DFT results

Compound & Space group & System & experiment & Functional & Computed direct band gap [eV] \\
\hline
CdHg2S5Zn2 (11-20) & R3m & d_slab = 4.0 Å & - & HSEsol+SOC & 2.784 \\
calcium orthostannate (100) & Pbam & d_slab = 11.5 Å & bulk Ca2SnO4 (Pbam): band gap = 5.05 eV & hybrid DFT (HSE06) & 3.144 \\
CdCl2F2Rb2 (100) & I4/mmm & d_slab = 9.1 Å & - & hybrid DFT (HSE06) & 5.274 \\
ZnSiO3 & R3m & (11-20) surface, 9.4 Å film & - & DFT (PBEsol) & 2.889 \\